When the point defect V(Si)^0 (site 3 of 6) in ordered Ge0.4Si0.6 (space group Imm2, #44) (30-atom host supercell, Ge-rich regime) is calculated with DFT (PBE), the E_f is 3.09 eV. We ran optB86b-vdW on the point defect V(Zr)^0 in ZrTi2C3 (space group P-3m1, #164) (24-atom cell, chemical potentials of the pure elements) (remark: doubtful: it includes the strain energy of another functional's geometry) and found that its E_f is 8.76 eV. We ran MS2 on the point defect S(Se)^0 in SnSSe (space group P63mc, #186) (biaxial ε∥ = +1.6%, (0001) plane in the ordered lattice's basis, cell size 24 atoms, μi at pure-element values) (remark: doubtful: it includes the strain energy of another functional's geometry) and found that its E_f is -0.19 eV. When the point defect H(i)^0 in Be3Ni (space group I4/mmm, #139) (36-atom host supercell, Be-rich regime) is calculated with DFT (PBEsol), the E_f is 0.46 eV. When the point defect V(Ta)^0 in AgTaS3 (space group Cmcm, #63) (30-atom cell, chemical potentials of the pure elements) is calculated with DFT (r2SCAN) (remark: doubtful: it includes the strain energy of another functional's geometry), the E_f is 6.13 eV. When a neutral W interstitial in TaWTe4 (space group P-6m2) (24-atom cell, from the pure elements) is calculated with rev-vdW-DF2, the E_f is 2.52 eV. When the point defect V(Hf)^0 (6-fold site) in Hf2Zr2CN2 (space group R3m, #160) (28-atom cell, chemical potentials of the pure elements) is calculated with rSCAN (remark: doubtful: it includes the strain energy of another functional's geometry), the E_f is 5.44 eV. When the point defect Se(Pb)^0 in clausthalite (lead(II) selenide) (32-atom host supercell, Pb-rich regime) is calculated with PET-OMat-S (machine-learned potential), the E_f is 3.70 eV. When the point defect Ge(Pb)^0 (site 2 of 3) in Pb3GeSi3C5 (space group P3m1, #156) (36-atom cell, chemical potentials of the pure elements) is calculated with DFT (PBE), the E_f is -2.20 eV. We ran rev-vdW-DF2 on the point defect V(Te)^0 (next to 3 Mo) in MoTaTe4 (space group P-6m2, #187) (24-atom cell, chemical potentials of the pure elements) and found that its E_f is 3.13 eV. When the point defect V(Ba)^0 (site 2 of 2) in ordered Rb0.5K0.5Ba3 (space group P-6m2, #187) (24-atom cell, chemical potentials of the pure elements) is calculated with DFT (r2SCAN), the E_f is 0.79 eV. We ran DFT (PBEsol) on the point defect Si(i)^0 in Ge5Si (space group P3m1, #156) (24-atom host supercell, Si-rich regime) (remark: doubtful) and found that its E_f is 3.01 eV. When a neutral Si vacancy in stishovite (SiO2) (space group P42/mnm) (24-atom cell, Si-rich) is calculated with DFT (PBE) (remark: doubtful: it includes the strain energy of another functional's geometry), the E_f is 13.21 eV. We ran RPBE on the point defect P(Al)^0 (next to 1 P and 3 Sb) in ordered AlP0.5Sb0.5 (space group R3m, #160) (28-atom cell, chemical potentials of the pure elements) (remark: doubtful: it includes the strain energy of another functional's geometry) and found that its E_f is 1.86 eV. We ran DFT (PBEsol) on the point defect Te(i)^0 in ordered Mg0.5Cd0.5Te (space group P-4m2, #115) (32-atom cell, chemical potentials of the pure elements) and found that its E_f is 1.35 eV. We ran rev-vdW-DF2 on a neutral Sb-on-Bi antisite in GeBi2Sb2Te7 (space group P-3m1) (36-atom cell, from the pure elements) and found that its E_f is 0.25 eV. When a neutral In vacancy in Y2GaInN4 (space group R-3m) (32-atom cell, from the pure elements) is calculated with DFT (PBEsol) (remark: doubtful), the E_f is 5.51 eV. When the point defect V(Ca)^0 in CaMg4O5 (space group R-3m, #166) (40-atom cell, chemical potentials of the pure elements) is calculated with SevenNet-0 (machine-learned potential), the E_f is 6.52 eV. We ran rSCAN on a neutral S vacancy (site 3 of 3) in Pb6S5Se (space group P2/m) (24-atom cell, from the pure elements) (remark: doubtful: it includes the strain energy of another functional's geometry) and found that its E_f is 2.59 eV. We ran PBE+D3(BJ) on the point defect V(Sb)^0 (site 3 of 5) in Ga6PSb5 (space group P1, #1) (24-atom cell, chemical potentials of the pure elements) (remark: doubtful: it includes the strain energy of another functional's geometry) and found that its E_f is 1.84 eV. We ran DFT (PBEsol) on a neutral Ge-on-Te antisite in Ge3SSeTe (space group Cm) (24-atom cell, from the pure elements) and found that its E_f is 1.39 eV. When the point defect V(Ru)^0 in RuNiAl3 (space group I4mm, #107) (25-atom cell, chemical potentials of the pure elements) is calculated with DFT (PBEsol), the E_f is 2.10 eV. When the point defect V(Ni)^0 (6-fold site) in CaCu5-type lanthanum pentanickel (36-atom host supercell, La-rich regime) is calculated with DFT (PBEsol), the E_f is 0.57 eV. When the point defect P(Ga)^0 in InGaAlP3 (space group P3m1, #156) (24-atom cell, chemical potentials of the pure elements) is calculated with DFT (PBE), the E_f is 2.44 eV.